When Na on Mg's site next to a vacancy of Mg in MgO [Fm-3m] (charge -1, spin 1, about C2v symmetry, nucleus: Na with 6 O at 2.21 to 2.25 Å, part of the defect, 2.25 Å from the atom with the most spin) is calculated with DFT-HSE06, the ²³Na quadrupolar coupling constant CQ is -2.19 MHz, the asymmetry parameter η is 0.50, the spin density integrated over the atom's Voronoi cell is -0.001 electrons, the s contribution to the site's PAW-sphere spin magnetisation is -0.001 electrons and the p-orbital spin population in the atom's PAW sphere is -0.001 electrons. When the complex formed by Li replacing Zn and Na replacing Zn in wurtzite zinc oxide (charge -1, spin 1/2, about C1 symmetry, nucleus: Na with 4 O at 2.15 to 2.28 Å, part of the defect, 2.28 Å from the atom with the most spin) is calculated with DD-PBE0 on HSE06 geometries, the ²³Na quadrupolar coupling constant CQ is 4.96 MHz and the spin density integrated over the atom's Voronoi cell is 0.014 electrons. We ran DD-PBE0 on HSE06 geometries on Na replacing Al in 2H-aluminum nitride (charge -1, spin 1/2, about Cs symmetry, nucleus: Na with 4 N at 2.17 to 2.22 Å, part of the defect, 2.22 Å from the atom with the most spin) and found that its ²³Na quadrupolar coupling constant CQ is 6.26 MHz and its spin density integrated over the atom's Voronoi cell is 0.028 electrons.